Computed values

| compound | case | functional | remark | result |
|---|---|---|---|---|
| polar orthorhombic (Pca21) HfO2 with Y on 6.25% of the cation sites and compensating vacancies on 1.56% of the O sites | (111) film at -3% biaxial strain, one quasi-random Hf30Y2O63 cell | r2SCAN+rVV10 | - | effective CN of Y 6.4; mean interatomic distance from Y to its bonded neighbors 2.231 Å; effective CN of Hf 6.7; mean interatomic distance from Hf to its bonded neighbors 2.107 Å; effective CN of O 3.4; mean interatomic distance from O to its bonded neighbors 2.111 Å |
| Y-substituted rutile TiO2 (8-f.u. supercell, 2 Y_Ti, 1 oxygen vacancy) | (101) film strained to lattice-match MoO2, minimum-energy configuration among those sampled, P1 space group | r2SCAN+rVV10 | not checked against measurements | effective coordination number (ECN) of yttrium 5.9; maximum deviation of yttrium from its ideal crystallographic position 0.17 Å; maximum deviation of oxygen from its ideal crystallographic position 0.29 Å |
| monoclinic (P21/c) Hf0.5Zr0.5O2 with Y on 6.25% of the cation sites and compensating vacancies on 1.56% of the O sites | stress-free, one quasi-random Hf15Zr15Y2O63 cell | r2SCAN+rVV10 | - | effective CN of Y 6.8; mean interatomic distance from Y to its bonded neighbors 2.266 Å; effective CN of Hf 6.6; mean interatomic distance from Hf to its bonded neighbors 2.123 Å; effective CN of Zr 6.6; mean interatomic distance from Zr to its bonded neighbors 2.137 Å |
| polar Pca2₁ ZrO2 containing Y on 6.25% of cation sites together with compensating O-site vacancies on 1.56% of O sites | in-plane cell vectors of the polar phase's (001) plane scaled by -2% biaxial strain, own orientation of lowest energy, one special quasi-random Zr30Y2O63 cell | r2SCAN+rVV10 | - | effective CN of Y 6.3; mean interatomic distance from Y to its bonded neighbors 2.258 Å; effective CN of Zr 6.6; mean interatomic distance from Zr to its bonded neighbors 2.141 Å; effective CN of O 3.4; mean interatomic distance from O to its bonded neighbors 2.145 Å |
| ZrO2:Y,Nb (6.25 and 6.25 cat%, respectively) in the monoclinic P21/c phase | in-plane cell vectors of the polar phase's (001) plane scaled by +2% biaxial strain, own orientation of lowest energy, one special quasi-random Zr28Y2Nb2O64 cell | r2SCAN+rVV10 | - | effective CN of Y 6.7; mean interatomic distance from Y to its bonded neighbors 2.252 Å; effective CN of Zr 6.6; mean interatomic distance from Zr to its bonded neighbors 2.139 Å; effective CN of Nb 6.3; mean interatomic distance from Nb to its bonded neighbors 2.037 Å |
| antipolar orthorhombic (Pbca) HfO2 with Y on 6.25% of the cation sites and compensating vacancies on 1.56% of the O sites | stress-free, one quasi-random Hf30Y2O63 cell | r2SCAN+rVV10 | - | effective CN of Y 6.9; mean interatomic distance from Y to its bonded neighbors 2.282 Å; effective CN of Hf 6.7; mean interatomic distance from Hf to its bonded neighbors 2.127 Å; effective CN of O 3.4; mean interatomic distance from O to its bonded neighbors 2.132 Å |
| monoclinic (P21/c) ZrO2 with Y on 6.25% and Gd on 6.25% of cation sites and compensating vacancies on 3.12% of O sites | fully relaxed, single Zr28Y2Gd2O62 SQS | r2SCAN+rVV10 | - | effective CN of Y 6.7; mean interatomic distance from Y to its bonded neighbors 2.281 Å; effective CN of Zr 6.5; mean interatomic distance from Zr to its bonded neighbors 2.136 Å; effective CN of Gd 6.6; mean interatomic distance from Gd to its bonded neighbors 2.312 Å |
| t-phase Hf0.5Zr0.5O2 (P42/nmc) with 12.5% Y (cation-site basis) and 3.12% compensating O vacancies (O-site basis) | in-plane cell vectors of the polar phase's (001) plane scaled by +2% biaxial strain, own orientation of lowest energy, one special quasi-random Hf14Zr14Y4O62 cell | r2SCAN+rVV10 | the tetragonal cell is distorted, and is tetragonal only on average | effective CN of Y 7.6; mean interatomic distance from Y to its bonded neighbors 2.351 Å; effective CN of Hf 6.1; mean interatomic distance from Hf to its bonded neighbors 2.126 Å; effective CN of Zr 6.3; mean interatomic distance from Zr to its bonded neighbors 2.146 Å |
| polar Pca2₁ Hf0.5Zr0.5O2 containing Y on 6.25% of cation sites together with compensating O-site vacancies on 1.56% of O sites | film orientation (111), 0% biaxial strain, Hf15Zr15Y2O63 simulation cell, one quasi-random structure | r2SCAN+rVV10 | - | effective CN of Y 6.4; mean interatomic distance from Y to its bonded neighbors 2.258 Å; effective CN of Hf 6.7; mean interatomic distance from Hf to its bonded neighbors 2.132 Å; effective CN of Zr 6.6; mean interatomic distance from Zr to its bonded neighbors 2.142 Å |
| monoclinic (P21/c) HfO2 with Y on 6.25% of the cation sites, Ti on 3.12% of the cation sites and compensating vacancies on 1.56% of the O sites | stress-free, one quasi-random Hf29Y2TiO63 cell | r2SCAN+rVV10 | - | effective CN of Y 6.7; mean interatomic distance from Y to its bonded neighbors 2.254 Å; effective CN of Hf 6.6; mean interatomic distance from Hf to its bonded neighbors 2.124 Å; effective CN of Ti 5.4; mean interatomic distance from Ti to its bonded neighbors 1.969 Å |
| tetragonal (P42/nmc) ZrO2 with Y on 12.5% of the cation sites and compensating vacancies on 3.12% of the O sites, with the dopants clustered on neighbouring sites | Zr28Y4O62 periodic cell, no epitaxial constraint, relaxed lattice | r2SCAN+rVV10 | - | effective CN of Y 7.6; mean interatomic distance from Y to its bonded neighbors 2.319 Å; effective CN of Zr 6.8; mean interatomic distance from Zr to its bonded neighbors 2.158 Å; effective CN of O 3.5; mean interatomic distance from O to its bonded neighbors 2.173 Å |
| Y,Ta-codoped polar orthorhombic ZrO2 (Pca2₁) with 12.5% Y and 12.5% Ta on the cation sites | fully relaxed, single Zr24Y4Ta4O64 SQS | r2SCAN+rVV10 | - | effective CN of Y 6.7; mean interatomic distance from Y to its bonded neighbors 2.260 Å; effective CN of Zr 6.7; mean interatomic distance from Zr to its bonded neighbors 2.147 Å; effective CN of Ta 6.4; mean interatomic distance from Ta to its bonded neighbors 2.038 Å |